| crystal | space group | case | functional | result |
|---|---|---|---|---|
| NaTcO3 (sodium technetium oxide) | Pm-3m, cubic | - | PBEsol | cell volume per atom 11.1 Å^3/atom |
| Al(SCN)S | P21/m | - | LDA | ΔEf -0.44 eV per atom |
| Ba2AcN2I | Pc, monoclinic | - | r²SCAN | cell volume per atom 27.9 Å^3/atom |
| CaTaN2 (calcium tantalum nitride) | R-3m, rhombohedral | - | r²SCAN | resistivity ρ at 300 K 63.3 μΩ-cm |
| Na2LaYO4 (sodium lanthanum yttrium oxide) | I-4m2, tetragonal | temperature: 300 | Boltzmann equation in PET-MAD (on a structure that the potential relaxed and DFT didn't) | phonon MFP at 50% of cumulative κL at 300 K from the Boltzmann transport equation with an MLIP 26.4 nm |
| AgSn2SbTe4 | Cmmm, orthorhombic | - | r2SCAN+rVV10 | solar absorptivity of a planar surface 31 %; LSPR quality factor −ε′/ε″ (λ = 633 nm) 0.13; optical reflectance for 633 nm light 71 %; luminous transmittance in daylight (10 nm film) 8 %; 633 nm reflectivity contrast between light polarizations 3 points; average interband ε2 from 800 to 2500 nm 43.5 |
| Sr2Cd3O5 (strontium cadmium oxide) | R3m, rhombohedral | - | r²SCAN | calculated Kane parameter Ep for the transition across the lowest direct bandgap 1.56 eV; calculated offset of the absorption edge above Eg 0.12 eV |
| CsLiMoO4 (cesium lithium molybdenum oxide) | R3, rhombohedral | - | r2SCAN+U | ρ 3.59 g/cm3; decomposition energy (negative if stable) 36 meV/atom |
| kyawthuite (BiSbO4) | - | - | a calculation of effective masses (r2SCAN on HSE06's structure, without spin-orbit coupling) | effective hole mass mh* along the direction of smallest mass 0.96 mₑ; effective hole mass mh* along the direction of largest mass 17.12 mₑ; energy separation to the next band at the valence band maximum 0.21 eV; minimum energy separation to the next conduction band for states near the CBM 0.60 eV; minimum splitting between the top two valence bands near the VBM 0.10 eV |
| Li-Zn-In compound Li2ZnIn2 | R-3m, rhombohedral | - | r²SCAN | calculated VBM–CBM gap 0.00 eV |
| RbCdAs (rubidium cadmium arsenide) | P4/nmm, tetragonal | - | HSE06 | calculated VBM–CBM gap 0.82 eV |
| tetragonal NiZn | - | - | PBEsol | ρ(300 K) for 8 nm × 8 nm wire 10.6 μΩ-cm |
| Mg2Ir5CuB2 (magnesium iridium copper boride) | P4/mbm, tetragonal | - | r²SCAN | bandwidth of hyperbolic dispersion 0.00 eV; metric chroma (C*) 4; CIE L* 74; a* (+ red, − green) 3; CIELAB b* 1; smallest principal value of ħω_p 2.87 eV |
| YSbO3 | P21/c, monoclinic | - | a learned potential, which relaxed it where DFT didn't | equilibrium volume predicted by a machine-learned interatomic potential 16.15 Å^3/atom; formation energy ΔEf predicted by a machine-learned interatomic potential (MLIP) for its own relaxed structure -2.738 eV per atom; energy above the convex hull after relaxation with a machine-learned potential alone 87 meV/atom |
| 3R-Ta2CS2 | - | - | r2SCAN, for the best-conducting or the mean polarisation | first plasmon energy Ep (best-conducting or mean polarisation) 1.89 eV |
| LiIO3 | P63, hexagonal | - | r2SCAN+rVV10 | net spin moment 0.00 μ_B/atom |